Q: What does r2SCAN+rVV10//rev-vdW-DF2 give for MoO* → Mo* + O* on Si-terminated Mo3Si(110) with 14.8 Si/nm² preadsorbed (slab cell with a surface area of 1.35 nm²) (remark: this method puts whole depositions too far uphill; the surface itself rearranges; an adsorbed state may be short-lived; the layer has a lower arrangement that the search missed)?
A: The reaction energy (each species adsorbed separately) is -0.80 eV.

Q: What does PBEsol on r2SCAN geometries give for the model's 17 N atoms bonded to five Ti in the electrode in a stack of non-crystalline Ta2O5 confined between the (001) faces of two TiN electrodes (remark: atoms' shifts narrowly missed their lab check; one small model of the interface)?
A: The mean initial-state N 1s binding-energy shift (relative to the mean line inside the electrode) is -0.42 eV, the lowest initial-state N 1s binding-energy shift (relative to the mean line inside the electrode) is -0.56 eV and the highest initial-state N 1s binding-energy shift (relative to the mean line inside the electrode) is -0.29 eV.

Q: What does r2SCAN+rVV10 give for an adsorbed Ru monomer on a pseudomorphic Cu double layer on W(110) (remark: this method missed its lab check on metal adatoms; a lower site may have been missed; the adatom is metastable, as it's lower once it enters or rearranges the surface; the adatom is partly embedded, or the surface buckles under it; functionals disagree on its spin; the added element's arrangement is assumed)?
A: The adsorption energy from the free atom (negative if bound) is -4.977 eV.

Q: What does PBEsol give for a bismuth adatom on tantalum (100) (remark: the same calculation in r2SCAN+rVV10 missed its lab check on barriers)?
A: The hopping diffusion barrier in the easiest direction is 1.725 eV.